We ran DFT-r2SCAN on O_i near the a-HfO2/a-SiO2 interface (site in a-SiO2 at 4.0 Å from interface no. 1, bound to 2 O in the +2 state and to 3 Hf in the -2 state) (remark: one site in one model; one charge is only metastable; its depth differs with its charge; the same calculation in HSE06 missed its lab check) and found that its thermodynamic charge-state transition energy (+2/+1) measured from the valence band top of amorphous HfO2 is -0.02 eV. When V_O + 2 H near the a-HfO2/a-Al2O3 interface (0.1 Å into the a-Al2O3 from interface 1) is calculated with HISS (remark: one site in one model; the passivant doesn't stay bonded at the defect; the defect moves or rebonds away from this site; a nearby site is lower; a lower state of another sort isn't counted; its depth differs with its charge; the same calculation in HSE06 missed its lab check), the thermodynamic charge-state transition energy (+4/+2) measured from the valence band top of amorphous HfO2 is 3.89 eV.